First-principles data

[r2SCAN+SOC] tetragonal LiZr3 (space group I4/mmm, no. 139), Hf incorporated on the Li sublattice, 1 in 8: density of states within about 0.4 eV of the Fermi energy = 1.049 states/eV per atom
[optB88-vdW] Ca6PdAu5 (space group C2/m), Ba substituting for Ca (next to 6 Au and 2 Pd), 1 in 18: density of states within about 0.4 eV of the Fermi energy = 0.571 states/eV per atom
[GGA-PBEsol] monoclinic ordered Zr0.5Ti1.5CoNiGe2 (space group Pm, no. 6): density of states within about 0.4 eV of the Fermi energy = 0.745 states/eV per atom, excess enthalpy over a mechanical mixture of Pmc21 Zr2CoNiGe2 and Pmc21 Ti2CoNiGe2 = 11.16 meV/atom
[HSE] trigonal Hf2ZrTaFe8 (space group P3m1, no. 156): density of states within about 0.4 eV of the Fermi energy = 0.325 states/eV per atom, near-E_F spin polarization = 41.20 %, largest on-site spin moment = 3.031 μ_B
[vdW-DF-cx] La2ScPd4Sb3 (space group P-4m2): density of states within about 0.4 eV of the Fermi energy = 0.532 states/eV per atom
[r²SCAN] triclinic Hf2Ta3Mo3C8 (space group P1, no. 1), neutral missing Ta atom (site 3 of 3), 32-atom cell (remark: doubtful: the cells may differ in a second way, such as a distortion that only some of them made, so their differences needn't come from the stated change): density of states within about 0.4 eV of the Fermi energy = 0.247 states/eV per atom
[optPBE-vdW] 2H-TaS2 (space group P63/mmc), Sn substituting for S, 2.78% Sn (remark: doubtful: the cells may differ in a second way, such as a distortion that only some of them made, so their differences needn't come from the stated change): density of states within about 0.4 eV of the Fermi energy = 0.519 states/eV per atom
[HSE] monoclinic Zr6AlGa2N3 (space group C2/m, no. 12): density of states within about 0.4 eV of the Fermi energy = 0.306 states/eV per atom, Hill shear modulus = 90.69 GPa, aggregate Young's modulus Y (VRH) = 227.0 GPa, maximum zone-centre phonon frequency ω_max of the modelled cell = 530.4 cm^-1, ν_VRH = 0.252, polycrystalline longitudinal sound velocity = 6.476 km/s
[r²SCAN] trigonal Hf2VCN2 (space group P3m1, no. 156): density of states within about 0.4 eV of the Fermi energy = 0.385 states/eV per atom
[r²SCAN] A15 Mo3Ir: density of states within about 0.4 eV of the Fermi energy = 1.067 states/eV per atom
[HISS] tetragonal MoRh2Al (space group P4/mmm, no. 123): density of states within about 0.4 eV of the Fermi energy = 0.228 states/eV per atom
[vdW-DF3-opt1] ZnCu2Ag12 (space group Immm): density of states within about 0.4 eV of the Fermi energy = 0.278 states/eV per atom
[DFT-LDA] trigonal ordered LaAgSi0.5Sn0.5 (space group P3m1, no. 156): density of states within about 0.4 eV of the Fermi energy = 0.282 states/eV per atom
[HSE12s+SOC] trigonal TiTaN (space group P3m1, no. 156), O incorporated on the N sublattice, 1 in 9: density of states within about 0.4 eV of the Fermi energy = 0.259 states/eV per atom
[N12-SX] BaCaMg (space group I4mm), Zn substituting for Mg, 1 in 9: density of states within about 0.4 eV of the Fermi energy = 0.876 states/eV per atom
[r2SCAN+rVV10] hexagonal TaW3N4 (space group P-6m2, no. 187), S incorporated on the N sublattice (next to 3 Ta and 3 W), 1 in 16: density of states within about 0.4 eV of the Fermi energy = 0.417 states/eV per atom